DFT results

crystal & symmetry & functional & formation energy [eV per atom] \\
\hline
Ga5Ti3Ba & No. 11 & DFT (r2SCAN) & -0.49 \\
CuPI5 & No. 58 & r2SCAN+rVV10 & -0.10 \\
ZrSn2Se6 & C2/c & r2SCAN+rVV10 & -0.69 \\
Sn2SrSb2As4 & No. 164 & DFT (r2SCAN) & -0.34 \\